Computed values

Lu2TiO5 (space group Pnma), (001) surface, ending in O over Lu, from the bulk band edges
functional: hybrid DFT (HSE06)
CBM depth below vacuum: 1.94 eV

marcasite-type RuSb2 (space group Pnnm), (010) surface, ending in Sb over Ru, from the bulk band edges
functional: hybrid DFT (HSE06)
CBM depth below vacuum: 4.76 eV

(110) Zn3Ta2O8 surface (space group C2/c), terminated by 2 O, with Zn beneath, from the bulk band edges
functional: hybrid DFT (HSE06)
CBM depth below vacuum: 3.01 eV

(001) Sr2Si5N8 surface (space group Pmn21), Si-terminated, with Sr beneath, from the bulk band edges
functional: DFT (r2SCAN)
CBM depth below vacuum: 0.09 eV